DFT results

orthorhombic CaB2O4(101)/orthorhombic SiSe2(010) heterostructure / r2SCAN+rVV10 with HSE06 band edges / valence band step from SiSe2 to CaB2O4 -2.29 eV / conduction band step from SiSe2 to CaB2O4 2.28 eV
hexagonal WS2(0001)/α-Al4SiC4(10-10) heterostructure / r2SCAN+rVV10 with HSE06 band edges / valence band step from Al4SiC4 to WS2 0.314 eV / conduction band step from Al4SiC4 to WS2 -0.114 eV
cubic NaCl(100)/cubic Cu3TaSe4(110) heterostructure, coincidence cell 3 / r2SCAN+rVV10 with HSE06 band edges / valence band step from Cu3TaSe4 to NaCl -3.55 eV / conduction band step from Cu3TaSe4 to NaCl 0.741 eV
orthorhombic AlGaN2(010) [wurtzite (10-10)]/orthorhombic Zn2SnO4(101) [spinel (111)] heterostructure / r2SCAN+rVV10 with HSE06 band edges / valence band step from Zn2SnO4 to AlGaN2 0.813 eV / conduction band step from Zn2SnO4 to AlGaN2 2.39 eV
Fm-3m PbSe(100) on Fm-3m MgSe(100) / r2SCAN+rVV10 with HSE06 band edges / valence band step from MgSe to PbSe 0.895 eV / conduction band step from MgSe to PbSe -1.33 eV
Pmc21 ScAlN2(010) [wurtzite (10-10)] on Fm-3m HgF2(111) / r2SCAN+rVV10 with HSE06 band edges / valence band step from HgF2 to ScAlN2 1.86 eV / conduction band step from HgF2 to ScAlN2 3.58 eV
rhombohedral AgInO2(01-12)/cubic NaF(100) heterostructure / r2SCAN+rVV10 with HSE06 band edges / valence band step from NaF to AgInO2 3.94 eV / conduction band step from NaF to AgInO2 -3.27 eV
cubic SrZrO3(100)/tetragonal HgCdTe2(001) [zincblende (100)] heterostructure / r2SCAN+rVV10 with HSE06 band edges / valence band step from HgCdTe2 to SrZrO3 -1.57 eV / conduction band step from HgCdTe2 to SrZrO3 2.84 eV